| compound | system | functional | remark | result |
|---|---|---|---|---|
| a free-standing (101) film of 8 cation layers cut from polar orthorhombic (Pca21) HfO2 | polar axis c, at -3% biaxial strain, with 1 × (OH⁻ added on the positive face and H⁺ added on the negative face) per 34 Å² cell | one-shot HSE06 on r2SCAN+rVV10 orbitals and geometries | not checked against measurements | surface energy (mean of both faces, relative to the equally strained crystal and free H2O at 0 K) 1.13 J/m2; energy relative to the bulk monoclinic (P21/c) phase without strain and free H2O at 0 K 462.3 meV per cation; energy of the equally strained crystal that it was cut from relative to the bulk monoclinic (P21/c) phase without strain 159.9 meV per cation |
| free-standing (011) slab of monoclinic (P21/c) ZrO2 with 8 cation layers | F substituted for O at 2 F per O, 2 O replaced per 38 Å² on each face | PBEsol on r2SCAN+rVV10 geometries | not checked against measurements | surface energy (mean of both faces, relative to the crystal and free HF and H2O at 0 K) -0.46 J/m2; energy relative to the bulk monoclinic (P21/c) phase and free HF and H2O at 0 K -134.6 meV per cation; energy change from the bare film (per O replaced by 2 F, taking up HF and giving off H2O, negative if favorable) -2.302 eV; magnitude of the difference between its faces' vacuum levels 0.01 eV |